First-principles data

otherwise H-covered Si(110), band of the bend of H bonded to two Si (one mode per cell) at the reacting site after the step SiH3* → SiH* + H2(g) (at two bonded surface atoms (Si-SiH3 and Si-H)), 1.3 nm² cell; rev-vdW-DF2 (remark: not checked against measurements; the product may have lower forms); absolute IR intensity A per cell (E-field perpendicular to the surface): 1.8 km/mol
α-cristobalite SiO2(101) with 4.9 single silanols per nm², band of the bend of CH bonded to two C (the 5th highest in wavenumber of 7 such; one mode per cell) at the reacting site after the step O-H* + SiPh(OMe)3 → O-SiPh(OMe)2* + MeOH, 1.6 nm² cell; r²SCAN+rVV10 (remark: not checked against measurements; the product may have lower forms); absolute IR intensity A per cell (E-field perpendicular to the surface): 0.0 km/mol
(0001)-oriented β-Si<sub>3</sub>N<sub>4</sub> with 6.0 NH<sub>2</sub> and 6.0 NH surface species per nm², band of the torsion of CH3 bonded to N (the lower in wavenumber of 2 such; one mode per cell) at the reacting site after the step N-H* + HfCp(NMe2)3 → N-Hf(C5H5)(NMe2)2* + HNMe2, 1.5 nm² cell; r²SCAN+rVV10 (remark: not checked against measurements; the product may have lower forms; less sure, as it couples to atoms that were held); absolute IR intensity A per cell (E-field perpendicular to the surface): 0.0 km/mol